According to DFT-r2SCAN, Sr2Ca3Ni2 in C2/m (using the Sr2Ca3Pt2 cell parameters) has an elastic Debye temperature of 212.2 K.

According to DFT-r2SCAN, Mg4SSe3 in Pmm2 has an elastic Debye temperature of 283.0 K.

According to DFT-r2SCAN, Zr3CuN in Cmcm has an elastic Debye temperature of 424.3 K.

At the PET-MAD-S 1.6 (machine-learned potential) level, InGaAl8As4P6 in Pm shows an elastic Debye temperature of 418.4 K.

According to DFT-r2SCAN, Ag3Cu3Sn2 in Pmmm has an elastic Debye temperature of 215.7 K.

At the DFT-r2SCAN level, MnCo2In in Fm-3m shows an elastic Debye temperature of 387.8 K.

At the PET-OMat-S (machine-learned potential) level, Al2B3As3Sb2 in Imm2 shows an elastic Debye temperature of 355.7 K.

According to DFT-r2SCAN, HfSe2 in Pca21 has an elastic Debye temperature of 263.2 K.

According to PET-OMat-S (machine-learned potential), VMo2 in P-3m1 has an elastic Debye temperature of 413.2 K.

According to DFT-r2SCAN, Ti3Cr2N4 in C2/m (at 4 GPa) has an elastic Debye temperature of 849.0 K.

At the DFT-r2SCAN level, LaPdGaSi in Cmcm shows an elastic Debye temperature of 328.2 K.

According to DFT-PBEsol, RuW3Ni2Ag2Al8 in Fmmm has an elastic Debye temperature of 386.7 K.